Calculated properties

[r2SCAN ΔSCF] α-Al2O3, Si_Al-Hf_Al, charge -2, atom: Hf with 6 O at 1.98 to 2.24 Å, part of the defect (remark: such values missed their lab check, which had only other elements; the frozen core may make Hf's shifts 10 to 20% too large; less sure, as charge may have moved towards the hole): ΔEB(Hf 4f) relative to Hf_Al (q = +1) = -3.01 eV, final-state relaxation contribution to the Hf 4f BE shift (reference: Hf on the Al sublattice at charge +1) = -0.39 eV
[PBEsol ΔSCF on HSE06 geometries] amorphous SiO2 with an amorphous HfO2 overlayer, Hf atom (bonded to 2 H at 1.88 to 1.92 Å and 5 O at 2.01 to 2.33 Å; bonded to the added H; 1.4 Å into the amorphous HfO2 from the interface) at an O vacancy with added 2 H (charge -2; 1.1 Å into the amorphous HfO2 from the interface) in a stack (remark: atoms' shifts narrowly missed their lab check; one small model of the interface; the frozen core made Hf's shifts 21% too large in test molecules): ΔEB(Hf 4f) relative to the same atom in the defect-free system = -1.35 eV, initial-state Hf 4f binding energy shift relative to the same atom in the defect-free structure = -0.91 eV, final-state term of ΔEB(Hf 4f) relative to the same atom in the defect-free model = -0.44 eV
[PBEsol ΔSCF on r2SCAN geometries] monoclinic HfO2, S_O-Lu_Hf, charge -1, on the O site with 3 Hf at 2.04 to 2.14 Å, atom: Hf with 6 O at 2.05 to 2.28 Å and 1 S at 2.37 Å, 2.4 Å from the defect (remark: such values missed their lab check, which had only other elements; the frozen core may make Hf's shifts 10 to 20% too large): EB(Hf 4f) − EB(Hf 4f, perfect crystal) = -0.46 eV
[PBEsol ΔSCF on HSE06+D3(BJ) geometries] amorphous HfO2 on monolayer WSe2, Hf atom (bonded to 6 O at 1.97 to 2.25 Å and 1 F at 2.13 Å; bonded to the added F; 2.3 Å into the amorphous HfO2 from the interface) at an O dangling bond (backed by two Hf) with F in place of the O (charge 0; 1.4 Å into the amorphous HfO2 from the interface) in a stack (remark: atoms' shifts narrowly missed their lab check; one small model of the interface; the frozen core made Hf's shifts 21% too large in test molecules): Hf 4f chemical shift from the average binding energy in the bulk-like region of the amorphous HfO2 in the absence of the defect = 0.19 eV, initial-state component of the Hf 4f binding-energy shift, referenced to the average peak position inside the pristine a-HfO2 = 0.22 eV, Hf 4f CLS, screening part (ref. mean line inside defect-free a-HfO2) = -0.03 eV
[HSE06 ΔSCF] orthorhombic Hf0.5Zr0.5O2(100) on amorphous SiO2, Hf atom (bonded to 6 O at 1.95 to 2.32 Å; 2.7 Å from the defect's centre; 1.3 Å into the orthorhombic Hf0.5Zr0.5O2 from the interface) at an O vacancy (charge +2; 3.0 Å into the orthorhombic Hf0.5Zr0.5O2 from the interface) in a stack (remark: atoms' shifts narrowly missed their lab check; one small model of the interface; the alloy is an ordered stand-in; the frozen core made Hf's shifts 21% too large in test molecules): ΔEB(Hf 4f) relative to the same atom in the defect-free system = 0.31 eV
[r2SCAN ΔSCF on HSE06 geometries] amorphous Al2O3 with an amorphous HfO2 overlayer, Hf atom (bonded to 1 H at 1.90 Å and 7 O at 2.00 to 2.73 Å; bonded to the added H; 1.1 Å into the amorphous HfO2 from the interface) at interstitial H (charge -1; 0.2 Å into the amorphous HfO2 from the interface) in a stack (remark: atoms' shifts narrowly missed their lab check; one small model of the interface; includes a wider rearrangement of the stack; the frozen core made Hf's shifts 21% too large in test molecules): Hf 4f chemical shift from the average binding energy in the bulk-like region of the amorphous HfO2 in the absence of the defect = -0.18 eV
[HSE06 ΔSCF] HfO2/SiO2 gate stack on Si(001), Hf atom (bonded to 5 O at 1.96 to 2.82 Å and 1 Si at 3.02 Å; 1.9 Å from the defect's centre; 0.6 Å into the amorphous SiO2 from the SiO2/HfO2 interface nearest the channel's upper face) at an O vacancy (charge 0; 0.1 Å into the amorphous SiO2 from the SiO2/HfO2 interface nearest the channel's upper face) in a stack (remark: atoms' shifts narrowly missed their lab check; one small model of the interface; without the defect, a final state kept from drawing electrons into an empty level; a final state kept from drawing electrons into an empty level; the frozen core made Hf's shifts 21% too large in test molecules): ΔEB(Hf 4f) relative to the same atom in the defect-free system = -0.21 eV